First-principles data

Compound, Symmetry, System, Theory, Remark, Result
wurtzite-structure AlN containing 16.7 at.% zinc and 16.7 at.% titanium relative to total cations, -, "(0001) film, ε_xx = ε_yy = -2%, single SQS cell (Al₃₂Zn₈Ti₈N₄₈), single ferroelectric domain", GGA-PBEsol, not checked against measurements, elastic constant C11 342 GPa; elastic constant C12 160 GPa; elastic constant C13 127 GPa; elastic constant C33 331 GPa; elastic constant C44 79 GPa
the gas-phase protolysis RhCl(CO)2 + CH3OH → Rh(CH3O)(CO)2 + HCl, -, -, collision-limit rate theory on ωB97M-V//ωB97X-D3(BJ), "this method missed its lab check on rates; no saddle was found, and the real rate may be far lower", "log10 of an upper bound on the rate constant in cm³ molecule⁻¹ s⁻¹ (100 °C, high-pressure limit) -21.3; log10 of an upper bound on the rate constant in cm³ molecule⁻¹ s⁻¹ (200 °C, high-pressure limit) -18.9; log10 of an upper bound on the rate constant in cm³ molecule⁻¹ s⁻¹ (300 °C, high-pressure limit) -17.3; log10 of an upper bound on the rate constant in cm³ molecule⁻¹ s⁻¹ (400 °C, high-pressure limit) -16.2"
surface reaction CHCNCH_ads → CHNC_ads + CH_ads over Ru(101̄1), -, -, RPBE//rev-vdW-DF2, -, activation barrier from the adsorbed reactant 0.66 eV
elementary step SiHI* → SiH* + I* at the Co/Si-terminated (100) surface of CoSi, -, -, rev-vdW-DF2, not checked against measurements; a bond is so stretched that an adsorbate may be little more than its pieces, reaction energy (each species adsorbed separately) 0.20 eV
"β-phase Si₃N₄(0001) with mixed surface termination, 6.0 NH₂ plus 6.0 NH per nm²", -, "etch step (*N)2SiF2 + FNO(g) → (*N)SiF3 + *N(NO) (FNO breaking the Si-N back bond; once the site has reacted with 1 HF; the site also has a dative bond to *NH2), lateral cell area of 1.50 nm²", r2SCAN+rVV10, -, length of the new Si-F bond in the product 1.68 Å; length of the new N-N bond in the product 1.36 Å
the gas-phase dissociative electron attachment e⁻ + SiFBr → SiBr⁻ + F, -, -, PBE0-D3(BJ)//ωB97X-D3(BJ), not checked against measurements, thermochemical threshold energy at 0 K 4.64 eV
amorphous indium gallium zinc oxide with an atomic ratio of In:Ga:Zn = 1:3:2, -, "O atom (bonded to 2 Ga and 1 Zn; 3.62 Å from the defect) (the higher in coupling of 2 such) at interstitial H (charge -1; as a hydroxyl; nearest metals Ga at 2.4 Å, Zn at 2.6 Å, In at 2.9 Å, Zn at 3.0 Å and Zn at 3.0 Å)", LAK on r2SCAN geometries, "such values missed their lab check; a learned potential made the glass; metals trap two of the electrons, and in HSE06 such forms are almost never as stable as charge +1; includes a lasting rearrangement of the glass", quadrupole coupling C_Q of ¹⁷O 5.45 MHz
AlN, #186, "ordered alloy formed by replacing 1 out of every 8 N atoms with C, wurtzite structure, neutral Al8N7C cell of symmetry Cm, in shear on (10-10) along [-12-10], other stresses relaxed", RPBE, "the magnetic moment jumps along the path; the cell distorts with no load, and only one orientation of that was followed", true shear stress (at 21% shear strain) 14.7 GPa; true shear stress (at 22.8% shear strain) 14.9 GPa; true shear stress (at 24.5% shear strain) 14.7 GPa; true shear stress (at 28% shear strain) 12.1 GPa
perovskite-type BaTiO₃ in which hafnium replaces 3 of the titanium atoms in 8 formula units, -, "one fully relaxed SQS supercell, Cm symmetry, a_pc ≤ b_pc ≤ c_pc", DFT-LDA, "the same calculation in r2SCAN+rVV10 missed its lab check; the cell is polar, so this may be a frozen ferroelectric's response", soft-mode frequency along a 135 cm-1; soft-mode frequency along b 155 cm-1; soft-mode frequency along c 155 cm-1; soft-mode share of the ionic permittivity along a 0.13; soft-mode share of the ionic permittivity along b 0.21; soft-mode share of the ionic permittivity along c 0.21
AuAl₂, #225, "(100) cleavage, fluorite-type structure, with a stepped cut in a cell of 4.25 × 8.49 Å", r²SCAN, not checked against measurements, "relaxed work of separation (both faces together, for the lowest structure found in r2SCAN) 3.13 J/m²"
α-quartz SiO₂, #154, "F_{O}–Ge_{Si}, defect charge of -1", r²SCAN, such values missed their lab check; the frozen core may make Si's shifts 10 to 20% too large, initial-state Si 2p binding-energy shift from the perfect crystal (one atom 1.5 Å from the defect's centre) -0.72 eV; initial-state Si 2p binding-energy shift from the perfect crystal (one atom 3.5 Å from the defect's centre) -0.69 eV; initial-state Si 2p binding-energy shift from the perfect crystal (one atom 3.6 Å from the defect's centre) -0.88 eV; initial-state Si 2p binding-energy shift from the perfect crystal (one atom 3.7 Å from the defect's centre) -1.01 eV; initial-state Si 2p binding-energy shift from the perfect crystal (one atom 3.9 Å from the defect's centre) -0.65 eV; initial-state Si 2p binding-energy shift from the perfect crystal (one atom 4.1 Å from the defect's centre) -1.05 eV
amorphous Al₂O₃ surface at a coverage of 7.2 OH per nm², -, "surface Al atom (bonded to 4 O, and to O of the adsorbate; 1.2 Å below the adsorbate-free surface's top heavy atom) beside adsorbed atomic O, surface coverage 0.90 nm⁻²", HSE06 ΔSCF on r2SCAN+rVV10 geometries, "one small patch, and a learned potential made the glass; the surface is metastable, as it has a lower form; at best metastable, as a reacted form is lower; a bond of the surface opens", core-level Al 2p3/2 binding-energy shift (relative to the substrate's own line) -0.10 eV
gas-phase dissociation SiCl(NMe2)2 → SiCl(NMe2) + NMe2, -, -, B2GP-PLYP-D3(BJ)//ωB97X-D3(BJ), not checked against measurements, bond dissociation energy at 0 K 1.96 eV
"TaCl₅ adsorbate on a fluorinated wurtzite-type ZnO(101̄0) slab, 11.9 F atoms/nm²", -, "coverage 0.75 per nm², reacted: split into TaCl4 (on F, O and Zn) and Cl (on Zn), 1 Ta-Cl bond opened", RPBE-D3//r2SCAN+rVV10, "not checked against measurements; the surface is metastable, as it has a lower form; other products may be lower", reactive adsorption energy from the gas (negative if exothermic) -1.29 eV
a free-standing (-111) film of 6 cation layers cut from monoclinic (P21/c) HfO2, -, "bare, doped with 2 Dy for Hf and 1 O vacancy per 44 Å² cell, dopants in the middle layers", LDA on r2SCAN+rVV10 geometries, not checked against measurements, solution energy (taking up bixbyite Dy2O3 and giving off monoclinic HfO2) 0.708 eV per Dy; magnitude of the change on doping in the vacuum-level step 0.46 eV
bcc Mo symmetric tilt Σ9 (221)/[11̄0] GB with F solute, -, one impurity atom per 0.89 nm², RPBE, the same calculation in r2SCAN missed its lab check, segregation energy from a substitutional site in bulk Mo (negative if bound) (most stable site) -2.63 eV